DFT results

Within r2SCAN, the 121Sb Mössbauer spectrum of Ag3Sb4F24 (space group #220) is found to have an isomer shift at Sb nuclei (InSb standard) of 9.84 mm/s, a quadrupolar coupling constant at the Sb nucleus of 0.28 mm/s, a Vzz(Sb) of -0.63 ×10²¹ V/m² and an asymmetry parameter η of the Sb EFG tensor of 0.00.
Within r²SCAN+rVV10, the 121Sb Mössbauer spectrum of Y6BiSb2As3 (space group C2/m) is found to have an isomer shift at Sb nuclei (InSb standard) of 1.45 mm/s and a quadrupolar coupling constant at the Sb nucleus of -0.06 mm/s.